[DFT-PBEsol] (100) Rb4OBr2 surface [#139], t_film = 13.5 Å: ionization energy = 2.3 eV
[PET-OMat-S (machine-learned potential)] VCu2 [I4/mmm], (110) surface, 8.8 Å film: surface formation energy = 1.9 J/m^2
[DFT (r2SCAN)] (10-10) Nb6FeAs2 surface [#189], t_film = 18.3 Å: near-Fermi-level density of states (DOS, window half-width ≈ 0.2 eV) = 0.705 states/eV per atom
[hybrid DFT (HSE06)] HfNb2C3 [#164], Ta on the Nb site, 1 out of 8: near-Fermi-level density of states (DOS, window half-width ≈ 0.4 eV) = 0.240 states/eV per atom
[DFT (r2SCAN)] Ti6CSb2 [#225]: near-Fermi-level density of states (DOS, window half-width ≈ 0.2 eV) = 0.936 states/eV per atom
[MACE-MPA-0 (machine-learned potential)] BaCoSi [#129] (remark: without LO-TO splitting): highest Γ-point phonon frequency = 310 cm⁻¹
[PET-OMAD-S (machine-learned potential)] BaSbAsP [Cm]: formation energy = -0.6 eV/atom
[optB88-vdW] Ca3TlN [#221], neutral antisite Ca on the Tl sublattice, vs. pure elements, 40 atoms/cell (remark: doubtful: it includes the strain energy of another functional's geometry): formation energy = 1.6 eV
[DFT-PBEsol] (11-20) CrB2 surface [#166], t_film = 4.3 Å: surface formation energy = 3.7 J/m^2
[DFT-PBEsol] Mn2FeCo [#119], neutral Fe-site vacancy, 32 atoms/cell (remark: doubtful): average nearest-neighbor outward relaxation at the defect site = -0.017 Å, maximum change in position of a host atom = 0.044 Å
[r2SCAN+rVV10] cuprite (Cu2O), Mo on the Cu site, 1 out of 32: net magnetic moment of the simulation cell (spin only) = 5 μB, highest spin moment of any atom = 2.332 μB
[optB88-vdW] Tl2PbZrS4 [#15], neutral H at an interstitial site, 32 atoms/cell (remark: doubtful): net magnetic moment of the simulation cell (spin only) = 0.232 μB, highest spin moment of any atom = 0.067 μB
[DFT (r2SCAN)] CuPt-ordered Ga2PAs [#160]: calculated largest energy gap near the Fermi level = 1.440 eV, calculated E_gap (HOMO-LUMO) = 1.440 eV; vs experiment: GaP0.5As0.5 (alloy, F-43m): band gap 2.05 eV
[DFT-PBEsol] Hf2ZrW3C6 [C2/m], neutral Zr-on-Hf antisite, 24-atom cell: near-Fermi-level density of states (DOS, window half-width ≈ 0.4 eV) = 0.284 states/eV per atom
[PBEsol+DMFT] Fe4Co3 [R-3m], (0001) surface, 5.7 Å film: maximum long-time d-shell magnetic moment in the paramagnetic phase = 2.801 μB, largest instantaneous d-shell magnetic moment = 2.926 μB
[DFT (r2SCAN)] Ti4AlN3 [P63/mmc], Ga substituting for Al, 25% Ga: lattice constant a = 2.985 Å, c lattice constant = 23.36 Å, mean dopant-site bond length (CN = 12) = 2.877 Å, lattice volume change on a per-atom basis = -0.230 %
[hybrid DFT (HSE06)] Ti2Ru3Sb2 [#160], neutral antisite Ti on the Ru sublattice (site 2 of 3), 28 atoms/cell (remark: doubtful: the moment doesn't fit the electron count, so bands are partly filled on this k-mesh): calculated E_gap (HOMO-LUMO) = 0.000 eV, net magnetic moment of the simulation cell (spin only) = 3.5 μB, highest spin moment of any atom = 1.229 μB
[PBEsol+DMFT] Cr3GeC [Cmcm]: maximum long-time d-shell magnetic moment in the paramagnetic phase = 0.867 μB, largest instantaneous d-shell magnetic moment = 2.143 μB
[hybrid DFT (HSE06)] (001) AgFeO2 surface [#15], t_film = 7.4 Å (remark: doubtful: the run may have ended in a false, metastable or unconverged electronic or spin state): highest spin moment of any atom = 2.577 μB
[DFT (LDA)] ScRhPtSn [#119] (remark: doubtful: it includes the strain energy of another functional's geometry): formation energy = -0.9 eV/atom
[PBEsol+U+SOC] palmierite-type Sr3V2O8, Sn on the vanadium site, x_Sn = 25% (remark: doubtful: the cell's symmetry or starting geometry may have kept it from a lower structure): highest spin moment of any atom = 0.265 μB
[hybrid DFT (HSE06)] VMo3Ru12 [#44]: near-Fermi-level density of states (DOS, window half-width ≈ 0.4 eV) = 0.872 states/eV per atom
[DFT-PBEsol] (110) HfZr4Zn5 surface [#123], t_film = 4.6 Å (remark: doubtful: this method may have relaxed the cell to another structure than the given one): surface formation energy = 1.9 J/m^2
[rMS-RPBEl] (010) double perovskite Ca2CoTeO6 surface, t_film = 11.2 Å: ionization energy = 5.0 eV
[hybrid DFT (HSE06)] Mo2Te3Se, 2D slab: lattice constant a = 3.451 Å, b-axis length = 5.970 Å, average nearest-neighbor distance ⟨d_NN⟩ = 2.610 Å, distance between the outermost atomic planes = 3.651 Å, average nearest-neighbor distance around Te (CN = 3) = 2.698 Å
[DFT (LDA)] Ti2Sn2S5Se3 [#8], P on the S site (site 3 of 4), 1 out of 10 (remark: doubtful: it includes the strain energy of another functional's geometry): substitution energy = 2.0 eV
[hybrid DFT (HSE06)] MgZn3S3Te [#6], Li on the Zn site (site 3 of 3), x_Li = 4.17%: calculated largest energy gap near the Fermi level = 1.963 eV, calculated E_gap (HOMO-LUMO) = 0.000 eV
[HSE12] (010) Mg5CdS6 surface [#12], t_film = 16.6 Å: calculated electronic band gap = 2.7 eV
[DFT (r2SCAN)] Zn4HfSnO8 [#10]: lattice constant a = 5.201 Å, b-axis length = 3.253 Å, c lattice constant = 9.618 Å
[r2SCAN+rVV10] K5PdO2Br [#123], neutral antisite Br on the Pd sublattice, vs. pure elements, 36 atoms/cell: formation energy = -0.4 eV
[hybrid DFT (HSE06)] In8PCAs6 [#1], closely spaced dopants: calculated largest energy gap near the Fermi level = 0.453 eV, calculated E_gap (HOMO-LUMO) = 0.000 eV
[DFT-PBEsol] MgZr3N [Pm-3m], neutral Mg vacancy, 35-atom cell, from the pure elements: formation energy = 2.8 eV